Calculated properties

Q: What does HSE06 give for Zn₄Hf₄BiSb₃ [I4mm]?
A: The average volume per atom is 22 Å3/atom.

Task: estimate the MS2 result for CsKH₂ [R3m].
Answer: average volume per atom 27 Å3/atom

Task: estimate the SevenNet-0 (machine-learned potential) result for Ba₂Mg₃O₅ [Immm].
Answer: average volume per atom 15 Å3/atom

Task: estimate the PET-MAD-S 1.6 (machine-learned potential) result for ZrIn2Ga [I4/mmm].
Answer: average volume per atom 20 Å3/atom

Task: estimate the r2SCAN+D3(BJ)-ATM result for CsReCl6 [R-3].
Answer: average volume per atom 28 Å3/atom

Q: What does r2SCAN give for ScPdAgZn [Imm2]?
A: The average volume per atom is 17 Å3/atom.

Task: estimate the PBEsol result for TiNbO₄ [I4̄m2] (-2% uniaxial strain parallel to [001]).
Answer: average volume per atom 12 Å3/atom

Q: What does LDA give for cristobalite-type PNO [I2₁2₁2₁]?
A: The average volume per atom is 12 Å3/atom.